r2SCAN predicts that an O atom (bonded to 1 In and 2 Ga; 1.66 Å from the defect) at an O vacancy with one H 5.5 Å away (charge +1; as H on metal; the missing O was bonded to 1 In and 2 Ga; the metals nearest to the vacant site are Ga at 1.8 Å, Ga at 2.1 Å, In at 2.3 Å, Ga at 2.8 Å and Ga at 3.3 Å) in amorphous In-Ga-Zn-O (In:Ga:Zn = 2:3:1) (remark: not checked against measurements; a learned potential made the glass; without the cell's charged background, about 0.2 eV higher per unit of positive charge; with the core hole its sign may differ) has an initial-state O 1s binding-energy shift (relative to its element's mean in the defect-free film) of 0.00 eV and an initial-state O 1s binding-energy shift (relative to the same atom without the defect) of 0.49 eV.

r2SCAN predicts that an O atom (bonded to 1 In, 1 Ga and 2 Zn; 2.49 Å from the defect) at an O vacancy holding one H (charge -1; as H on metal; the missing O was bonded to 3 In; nearest metals In at 1.9 Å, In at 2.2 Å, In at 2.2 Å, Zn at 3.5 Å and Zn at 3.5 Å) in amorphous In-Ga-Zn-O (In:Ga:Zn = 3:1:2) (remark: not checked against measurements; a learned potential made the glass; it may ionize in a larger cell; metals trap two of the electrons, and in HSE06 such forms are almost never as stable as charge +1; includes a lasting rearrangement of the glass; without the cell's charged background, about 0.2 eV higher per unit of positive charge; with the core hole its sign may differ) has an initial-state O 1s binding-energy shift (relative to its element's mean in the defect-free film) of 0.81 eV and an initial-state O 1s binding-energy shift (relative to the same atom without the defect) of 0.15 eV.

r2SCAN predicts that an O atom (bonded to 3 Ga; 3.21 Å from the defect) at interstitial H (charge +1; as a hydroxyl; nearest metals Ga at 2.3 Å, Zn at 2.3 Å, Ga at 2.7 Å, Ga at 3.0 Å and Ga at 3.6 Å) in amorphous GaZnO_x (Ga/Zn = 5/1) (remark: not checked against measurements; a learned potential made the glass; without the cell's charged background, about 0.2 eV higher per unit of positive charge; with the core hole its sign may differ) has an initial-state O 1s binding-energy shift (relative to its element's mean in the defect-free film) of 0.86 eV and an initial-state O 1s binding-energy shift (relative to the same atom without the defect) of 0.20 eV.

r2SCAN gives an O atom (bonded to 4 In; 3.37 Å from the defect) at an O vacancy with one H 3.2 Å away (charge -1; as H on metal; the missing O was bonded to 1 In, 1 Ga and 1 Zn; the metals nearest to the vacant site are In at 1.7 Å, In at 2.0 Å, In at 2.3 Å, Zn at 2.3 Å and Zn at 3.7 Å) in amorphous In-Ga-Zn oxide (In:Ga:Zn = 5:1:6) (remark: not checked against measurements; a learned potential made the glass; the structure isn't a minimum in HSE06; metals trap two of the electrons, and in HSE06 such forms are almost never as stable as charge +1; without the cell's charged background, about 0.2 eV higher per unit of positive charge; with the core hole its sign may differ) an initial-state O 1s binding-energy shift (relative to its element's mean in the defect-free film) of 0.28 eV and an initial-state O 1s binding-energy shift (relative to the same atom without the defect) of 0.02 eV.

r2SCAN gives an O atom (bonded to 4 Zn; 3.93 Å from the defect) at interstitial H (charge -1; as a hydroxyl; nearest metals Zn at 2.3 Å, Zn at 2.4 Å, Zn at 2.5 Å, Ga at 2.5 Å and Zn at 2.7 Å) in amorphous GaZnO_x (Ga/Zn = 1/5) (remark: not checked against measurements; a learned potential made the glass; metals trap two of the electrons, and in HSE06 such forms are almost never as stable as charge +1; includes a lasting rearrangement of the glass; without the cell's charged background, about 0.2 eV higher per unit of positive charge; with the core hole its sign may differ) an initial-state O 1s binding-energy shift (relative to its element's mean in the defect-free film) of -0.05 eV and an initial-state O 1s binding-energy shift (relative to the same atom without the defect) of 0.02 eV.

r2SCAN gives an O atom (bonded to 1 In, 1 Ga and 1 Zn; to 2 In, 1 Ga and 1 Zn without the defect; 1.93 Å from the defect) at an O vacancy with one H 3.2 Å away (charge -1; as H on metal; the missing O was bonded to 2 In, 1 Ga and 1 Zn; the metals nearest to the vacant site are Ga at 1.5 Å, In at 1.9 Å, In at 2.1 Å, Ga at 3.7 Å and In at 3.8 Å) in amorphous In-Ga-Zn oxide (In:Ga:Zn = 4:1:1) (remark: not checked against measurements; a learned potential made the glass; it may ionize in a larger cell; metals trap two of the electrons, and in HSE06 such forms are almost never as stable as charge +1; includes a lasting rearrangement of the glass; without the cell's charged background, about 0.2 eV higher per unit of positive charge; with the core hole its sign may differ) an initial-state O 1s binding-energy shift (relative to its element's mean in the defect-free film) of 0.03 eV and an initial-state O 1s binding-energy shift (relative to the same atom without the defect) of -0.26 eV.

r2SCAN predicts that an O atom (bonded to 3 In; 3.38 Å from the defect) at interstitial H (charge -1; as H on metal; nearest metals Ga at 1.6 Å, In at 2.3 Å, In at 2.9 Å, In at 3.5 Å and In at 3.6 Å) in amorphous InGaO_x (In/Ga = 2/1) (remark: not checked against measurements; a learned potential made the glass; usually not the lowest form at this charge; includes a lasting rearrangement of the glass; without the cell's charged background, about 0.2 eV higher per unit of positive charge; with the core hole its sign may differ) has an initial-state O 1s binding-energy shift (relative to its element's mean in the defect-free film) of -0.23 eV and an initial-state O 1s binding-energy shift (relative to the same atom without the defect) of -0.13 eV.

r2SCAN predicts that an O atom (bonded to 2 In and 1 Zn; 3.98 Å from the defect) at an O vacancy with one H 2.2 Å away (charge -1; as H on metal; the missing O was bonded to 2 In and 1 Zn; the metals nearest to the vacant site are In at 1.6 Å, Zn at 1.7 Å, In at 2.4 Å, Ga at 3.3 Å and In at 3.5 Å) in amorphous In-Ga-Zn-O (In:Ga:Zn = 3:1:1) (remark: not checked against measurements; a learned potential made the glass; it may ionize in a larger cell; metals trap two of the electrons, and in HSE06 such forms are almost never as stable as charge +1; without the cell's charged background, about 0.2 eV higher per unit of positive charge; with the core hole its sign may differ) has an initial-state O 1s binding-energy shift (relative to its element's mean in the defect-free film) of -0.52 eV and an initial-state O 1s binding-energy shift (relative to the same atom without the defect) of -0.09 eV.

r2SCAN gives an O atom (bonded to 4 In; 3.38 Å from the defect) at interstitial H (charge +1; as a hydroxyl; nearest metals Ga at 2.5 Å, In at 2.5 Å, In at 2.6 Å, In at 2.6 Å and In at 3.1 Å) in amorphous In-Ga oxide (In:Ga = 3:1) (remark: not checked against measurements; a learned potential made the glass; without the cell's charged background, about 0.2 eV higher per unit of positive charge; with the core hole its sign may differ) an initial-state O 1s binding-energy shift (relative to its element's mean in the defect-free film) of 0.15 eV and an initial-state O 1s binding-energy shift (relative to the same atom without the defect) of 0.01 eV.

r2SCAN predicts that an O atom (bonded to 4 Zn; 3.91 Å from the defect) at interstitial H (charge +1; as a hydroxyl; nearest metals Zn at 2.2 Å, Zn at 2.4 Å, Zn at 2.4 Å, Zn at 2.7 Å and In at 2.7 Å) in amorphous InZnO_x (In/Zn = 1/5) (remark: not checked against measurements; a learned potential made the glass; includes a lasting rearrangement of the glass; without the cell's charged background, about 0.2 eV higher per unit of positive charge; with the core hole its sign may differ) has an initial-state O 1s binding-energy shift (relative to its element's mean in the defect-free film) of 0.23 eV and an initial-state O 1s binding-energy shift (relative to the same atom without the defect) of 0.34 eV.

r2SCAN predicts that an O atom (bonded to 1 In, 1 Ga and 1 Zn; 3.22 Å from the defect) at an O vacancy holding one H (charge -1; as H on metal; the missing O was bonded to 1 In and 2 Ga; nearest metals Ga at 1.9 Å, Ga at 1.9 Å, Zn at 3.0 Å, Ga at 3.1 Å and Ga at 3.2 Å) in amorphous In-Ga-Zn-O (In:Ga:Zn = 1:2:1) (remark: not checked against measurements; a learned potential made the glass; it may ionize in a larger cell; metals trap two of the electrons, and in HSE06 such forms are almost never as stable as charge +1; includes a lasting rearrangement of the glass; without the cell's charged background, about 0.2 eV higher per unit of positive charge; with the core hole its sign may differ) has an initial-state O 1s binding-energy shift (relative to its element's mean in the defect-free film) of -0.20 eV and an initial-state O 1s binding-energy shift (relative to the same atom without the defect) of -0.09 eV.

r2SCAN predicts that an O atom (bonded to 4 In; 2.94 Å from the defect) at interstitial H (charge -1; as a hydroxyl; nearest metals Ga at 2.7 Å, Zn at 2.7 Å, In at 2.8 Å, In at 3.0 Å and In at 3.2 Å) in amorphous In-Ga-Zn oxide (In:Ga:Zn = 10:1:1) (remark: not checked against measurements; a learned potential made the glass; it may ionize in a larger cell; metals trap two of the electrons, and in HSE06 such forms are almost never as stable as charge +1; includes a lasting rearrangement of the glass; without the cell's charged background, about 0.2 eV higher per unit of positive charge; with the core hole its sign may differ) has an initial-state O 1s binding-energy shift (relative to its element's mean in the defect-free film) of -0.16 eV and an initial-state O 1s binding-energy shift (relative to the same atom without the defect) of 0.04 eV.